Computed values

With r2SCAN on HSE06 geometries, we obtain for an oxygen self-interstitial neighboring a tungsten-for-hafnium substitution in monoclinic hafnia (charge -1, spin 1/2, about C1 symmetry, nucleus: Hf with 7 O at 2.03 to 2.32 Å, 3.4 Å from the atom with the most spin, mean of 2 alike) an atomic spin population (Voronoi partitioning) of 0.002 electrons.
Calculations on a platinum-for-hafnium substitution in ordered Hf0.5Zr0.5O2 (Pc) (polar orthorhombic phase, Hf and Zr in alternate (001) planes, charge -3, spin 1/2, about C1 symmetry, nucleus: Zr with 7 O at 2.02 to 2.33 Å and 1 Pt at 2.77 Å, 2.77 Å from the atom with the most spin) with HSE06 (remark: this charge is never the stable one) yield an atomic spin population (Voronoi partitioning) of 0.010 electrons, a l = 0 projected spin population in the atom's PAW sphere of 0.001 electrons and an integrated d spin density inside the atomic PAW sphere of 0.006 electrons.
With DD-PBE0 on HSE06 geometries, we obtain for a vanadium-for-silicon substitution neighboring a silicon-on-carbon antisite defect in 4H-silicon carbide (P63mc) (4H polytype, charge 0, spin 1/2, on the quasi-cubic site of C and the quasi-cubic site of Si, about C1 symmetry, nucleus: V with 4 C at 1.90 to 2.40 Å and 2 Si at 2.28 to 2.61 Å, part of the defect and with the most spin) an atomic spin population (Voronoi partitioning) of 0.903 electrons.
Calculations on a tin-for-silicon substitution neighboring a tin-for-silicon substitution in low quartz (silica) (charge -1, spin 1/2, about C1 symmetry, nucleus: Si with 4 O at 1.59 to 1.62 Å, 4.89 Å from the atom with the most spin) with PBEsol on HSE06 geometries (remark: a lower, rearranged state exists) yield an atomic spin population (Voronoi partitioning) of 0.006 electrons.
With r2SCAN on HSE06 geometries, we obtain for a niobium-for-tin substitution neighboring a gallium-for-tin substitution in rutile tin dioxide (P42/mnm) (charge +1, spin 1/2, about Cs symmetry, nucleus: Nb with 6 O at 1.86 to 2.09 Å, part of the defect, 4.81 Å from the atom with the most spin) an atomic spin population (Voronoi partitioning) of -0.001 electrons.
With DD-PBE0 on HSE06 geometries, we obtain for Si on Hf's site next to Si on Hf's site in HfSiO4 (I41/amd) (charge +2, spin 1, about C1 symmetry, nucleus: Si with 4 O at 1.60 to 1.68 Å, part of the defect, 3.99 Å from the atom with the most spin) an atomic spin population (Voronoi partitioning) of 0.000 electrons.
With PBEsol on HSE06 geometries, we obtain for sulfur on a lattice site neighboring gold on a lattice site in diamond cubic silicon (Fd-3m) (charge 0, spin 1/2, about Cs symmetry, nucleus: Si with 4 Si at 2.35 to 2.36 Å, 5.86 Å from the atom with the most spin, mean of 2 alike) an atomic spin population (Voronoi partitioning) of 0.015 electrons.
Calculations on the nitrogen–vacancy pair in diamond-cubic germanium (at the measured lattice, charge -2, spin 1/2, about Cs symmetry, nucleus: Ge with 4 Ge at 2.46 to 2.53 Å, 2.53 Å from the atom with the most spin, mean of 2 alike) with r2SCAN on HSE06 geometries (remark: probably depends on the cell's size; sensitive to the k-mesh) yield an atomic spin population (Voronoi partitioning) of 0.069 electrons.